{"compound": "monoclinic zirconia", "space_group": "P2₁/c", "system": "complex of C incorporated on the O sublattice and Ga incorporated on the Zr sublattice", "method": "r2SCAN meta-GGA", "metastable (+4/+3) charge transition level above the VBM [eV]": 0.41, "metastable (+1/0) charge transition level above the VBM [eV]": 2.72, "metastable (0/-1) charge transition level above the VBM [eV]": 2.84, "metastable (-1/-2) charge transition level above the VBM [eV]": 2.58, "metastable (-2/-3) charge transition level above the VBM [eV]": 2.57}